Simulation summary

With r2SCAN with HSE06 band edges, we obtain for a selenium-for-oxygen substitution in ferroelectric orthorhombic hafnia (Wyckoff position 4a (0.13, 0.43, 0.36)) (remark: further charges may be stable) a transition level below conduction band (+4/+2) of 4.80 eV and a transition level below conduction band (+2/0) of 4.08 eV. Calculations on interstitial Bi in BiScO4 in Cmmm with r2SCAN with HSE06 band edges yield a transition level below conduction band (+2/+1) of 0.05 eV, a transition level above valence band (+1/0) of 1.74 eV and a transition level below conduction band (+1/0) of 0.01 eV. Calculations on a missing lutetium atom in fergusonite lutetium niobate with r2SCAN with HSE06 band edges (remark: further charges may be stable) yield a transition level below conduction band (-1/-3) of 3.90 eV. Calculations on a molybdenum-for-vanadium substitution in Sr2V2O7 (strontium pyrovanadate) in C2/m with r2SCAN with HSE06 band edges yield a transition level below conduction band (+1/0) of 1.13 eV.